Simulation summary

uranium technetium carbide UTcC$_{2}$ (Pnma, orthorhombic), substitutional nitrogen impurity at the carbon site (N$_\text{C}$) (next to 2 Tc and 4 U), with 12.5% nitrogen by DFT (r2SCAN) => lattice constant a 5.599 Å, lattice constant b 3.137 Å, lattice constant c 11.02 Å, mean distance from the doped site to its 6 nearest neighbours 2.322 Å, change in volume per atom -0.318 %
BaMgAu intermetallic, (101)-oriented film, approximately 12 Å thick, indexed in the ordered unit cell, with Cu on the outermost Au sites by BEEF-vdW => work function 3.46 eV
RhCu$_{2}$Al$_{3}$ intermetallic (P$\bar{3}$m1, trigonal), (11$\bar{2}$0) face, slab thickness = 6.3 Å by DFT (PBEsol) => work function 4.79 eV
CrCo$_{7}$ intermetallic (Fm$\bar{3}$m, cubic), neutral missing cobalt atom (v$_\text{Co}$) (next to 12 Co), 32-atom simulation cell by DFT (PBEsol) (remark: doubtful) => density of states within about 0.4 eV of the Fermi level 1.277 states/eV per atom, spin polarisation near the Fermi level -46.91 %, net spin moment of the cell 30.17 μB, largest spin moment on one atom 1.799 μB
Ca2Ni12P7 (P-6), Sr substituting for Ca (15-fold site), 1 in 4 by PET-MAD-S 1.6 (machine-learned potential) => substitution energy 0.85 eV
tin germanide SnGe$_{4}$ (C2/m, monoclinic), neutral missing germanium atom (v$_\text{Ge}$) (site 4 of 4), 30-atom simulation cell by mBEEF => density of states within about 0.4 eV of the Fermi level 0.221 states/eV per atom
indium gallium nitride InGaN$_{2}$ (Pm, monoclinic), substitutional cadmium impurity at the gallium site (Cd$_\text{Ga}$) (site 2 of 3), substituted fraction x = 1/6 by PBEsol+D3(BJ) => calculated gap between filled and empty levels 0.000 eV
calcium silver carbide Ca$_{2}$AgC (Cmcm, orthorhombic) by PET-MAD-S 1.6 (machine-learned potential) => bulk modulus 45 GPa
cadmium magnesium zinc oxide CdMg$_{3}$ZnO$_{5}$ (P1, triclinic) by HSE06+BSE => reflectance at 589 nm 11.07 %, refractive index at 589 nm 1.998
calcium zinc germanide Ca$_{3}$Zn$_{2}$Ge$_{4}$ (C2/m, monoclinic), (010) face, slab thickness = 8.4 Å by hybrid DFT (HSE06) (remark: doubtful: it includes the strain energy of another functional's geometry) => surface energy 0.82 J/m²
yttrium gold aluminum silicide YAu$_{2}$Al$_{4}$Si (P4/nmm, tetragonal), substitutional platinum impurity at the gold site (Pt$_\text{Au}$) (5-fold site), substituted fraction x = 1/8 by DFT (r2SCAN) => substitution energy -1.54 eV
Hf$_{2}$Se$_{7}$Ta$_{2}$Te (Pm, monoclinic), neutral tantalum self-interstitial (Ta$_\text{i}$), 24-atom simulation cell by rVV10 => density of states within about 0.4 eV of the Fermi level 0.401 states/eV per atom
α-NbPd$_{3}$, substitutional lead impurity at the niobium site (Pb$_\text{Nb}$), substituted fraction x = 1/9 by DFT (r2SCAN) => density of states within about 0.4 eV of the Fermi level 0.464 states/eV per atom
scandium sulfide Sc$_{2}$S$_{3}$ (C2/c, monoclinic), (010) face, slab thickness = 16.3 Å by DFT (PBEsol) => ionization potential 5.61 eV
AgBC$_{4}$N$_{4}$ (P$\bar{4}$3m, cubic), substitutional arsenic impurity at the carbon site (As$_\text{C}$), substituted fraction x = 1/16 by hybrid DFT (HSE06) (remark: doubtful: a hybrid seldom loses a moment, so this one has probably kept a false state from its start) => calculated widest gap near the Fermi level 2.632 eV, calculated gap between filled and empty levels 0.000 eV, net spin moment of the cell 0.000 μB, largest spin moment on one atom 0.000 μB
hafnium titanium oxide HfTi$_{3}$O$_{8}$ (Immm, orthorhombic), neutral hafnium-on-titanium antisite (Hf$_\text{Ti}$) (site 1 of 2), 36-atom simulation cell by M08-HX => calculated widest gap near the Fermi level 6.983 eV, calculated gap between filled and empty levels 6.983 eV
Ag$_{3}$Cl$_{16}$Cr$_{3}$Rb$_{6}$Se$_{2}$ (P1, triclinic), closely spaced dopants by DFT (r2SCAN) => shortest distance between the two Se atoms 2.361 Å
Ta6Co7 (R-3m) by MACE-MPA-0 (machine-learned potential) => energy of formation -0.24 eV per atom
titanium gold antimonide Ti$_{10}$AuSb$_{5}$ (C2, monoclinic) by DFT (r2SCAN) => density of states within about 0.4 eV of the Fermi level 0.840 states/eV per atom
W$_{13}$Cr$_{3}$ intermetallic (Amm2, orthorhombic), substitutional titanium impurity at the tungsten site (Ti$_\text{W}$) (site 2 of 7), substituted fraction x = 1/26 by r2SCAN+rVV10 => density of states within about 0.4 eV of the Fermi level 0.463 states/eV per atom
infinite-layer BaCuO$_{2}$ by SevenNet-0 (machine-learned potential) => volume 15.6 Å³ per atom
Ba$_{5}$Zn$_{3}$Cd$_{3}$ intermetallic (P$\bar{6}$m2, hexagonal) by r2SCAN+D4 => calculated band gap 0.00 eV
zinc oxide ZnO (Pbca, orthorhombic), (001) face, slab thickness = 8.4 Å by hybrid DFT (HSE06) => surface energy 1.13 J/m²
TiRh$_{4}$Al$_{3}$ intermetallic (P4/mmm, tetragonal) by optB88-vdW => density of states within about 0.4 eV of the Fermi level 0.566 states/eV per atom
Ge$_{3}$Se$_{3}$SnTe(11$\bar{2}$0) slab (R3m, rhombohedral), slab thickness = 8.1 Å by DFT (PBEsol) => electron affinity 4.15 eV
FePdNi$_{3}$ intermetallic (P$\bar{1}$, triclinic) by DFT (r2SCAN) => density of states within about 0.2 eV of the Fermi level 0.711 states/eV per atom, spin polarisation near the Fermi level -59.21 %, largest spin moment on one atom 3.215 μB
AsSc$_{4}$SeTe$_{3}$ (Cm, monoclinic) by WC (remark: doubtful: it includes the strain energy of another functional's geometry) => energy of mixing from Sc4AsSe4 and Sc4AsTe4 in the I4/m structure 19.09 meV/atom
hafnium tantalum niobium carbide Hf$_{3}$TaNb$_{2}$C$_{6}$ (C2/m, monoclinic), (010) face, slab thickness = 14.4 Å by DFT (r2SCAN) => density of states within about 0.2 eV of the Fermi level 0.287 states/eV per atom
tantalum molybdenum aluminum nitride Ta$_{2}$MoAlN$_{2}$ (P2$_{1}$/m, monoclinic), substitutional tungsten impurity at the tantalum site (W$_\text{Ta}$) (site 1 of 2), substituted fraction x = 1/8 by r2SCAN+SOC (remark: doubtful: it includes the strain energy of another functional's geometry) => substitution energy 2.13 eV
Ni$_{4}$Zn intermetallic, (110)-oriented film, thickness ≈ 12 Å, indexed as {210} in the underlying cubic cell, Pt substituted for the outermost Ni by HISS => calculated band gap 0.00 eV
C$_{7}$Mo$_{3}$Si$_{4}$ (R3m, rhombohedral) by PET-OMat-S (machine-learned potential) => shear modulus (Hill average) 81.88 GPa, Young's modulus (Hill average) 216.9 GPa, elastic constant C11 328.6 GPa, elastic constant C12 136.4 GPa, elastic constant C13 124.9 GPa, elastic constant C33 439.0 GPa
4Ha-Se$_{2}$Ta, substitutional platinum impurity at the tantalum site (Pt$_\text{Ta}$) (site 1 of 3), substituted fraction x = 1/16 by HSE12s (remark: doubtful: the cells may differ in a second way, such as a distortion that only some of them made, so their differences needn't come from the stated change) => density of states within about 0.4 eV of the Fermi level 0.377 states/eV per atom